Computed values

Within DD-PBE0 on HSE06 geometries, the Mn(Ga)-F(i) associate in wurtzite GaN (charge +1, spin 1, about Cs symmetry, nucleus: Ga with 4 N at 1.93 to 1.98 Å, 3.23 Å from the atom with the most spin, mean of 2 alike) (remark: may be spin-contaminated; the isotropic part lacks core polarization) is found to have a Fermi contact term for ⁶⁹Ga of 31.4 MHz and a dipolar hyperfine coupling T(⁶⁹Ga) (A∥ = A_iso + 2T) of 0.88 MHz. Within PBEsol on HSE06 geometries, Be(Ga) in β-Ga2O3 in C2/m, No. 12 (charge 0, spin 1/2, on the Ga site with 4 O at a mean 1.84 Å, about Cs symmetry, nucleus: Ga with 4 O at 1.82 to 1.86 Å, 3.24 Å from the atom with the most spin) (remark: the isotropic part lacks core polarization) is found to have a Fermi contact term for ⁶⁹Ga of -3.98 MHz and a dipolar hyperfine coupling T(⁶⁹Ga) (A∥ = A_iso + 2T) of 0.44 MHz. Within r²SCAN on HSE06 geometries, the As(Ga)-Ga(As) associate in zinc-blende GaAs in F-43m, No. 216 (charge -1, spin 1/2, about C3v symmetry, nucleus: Ga with 4 As at 2.44 to 2.46 Å, 2.46 Å from the atom with the most spin, mean of 6 alike) (remark: this charge is never the stable one; rough, as it's sensitive to the k-mesh; the isotropic part lacks core polarization; in a test radical the isotropic part was over 25% off the all-electron value) is found to have a Fermi contact term for ⁶⁹Ga of 39.0 MHz and a dipolar hyperfine coupling T(⁶⁹Ga) (A∥ = A_iso + 2T) of 2.71 MHz.